DFT results

When SnSrTe2 (R-3m) is calculated with GGA-PBEsol, the bulk modulus is 41 GPa. We ran GGA-PBEsol on Ni2RhTi3 (P4/mmm) and found that its bulk modulus is 186 GPa. We ran AFQMC on K2RbP (Fm-3m) and found that its bulk modulus is 23 GPa. When Cd2Hg2Se3Te (Pm) is calculated with SevenNet-l3i5 (machine-learned potential), the bulk modulus is 39 GPa. We ran GGA-PBEsol on Au3PSe4 (Pmn21) and found that its bulk modulus is 46 GPa. We ran GGA-PBEsol on KGaSi (P-6m2) and found that its bulk modulus is 35 GPa. We ran Hartree-Fock on K3InCl6 (R-3) and found that its bulk modulus is 15 GPa. When SrMg2PtIn (I4mm) is calculated with GGA-PBEsol, the bulk modulus is 50 GPa.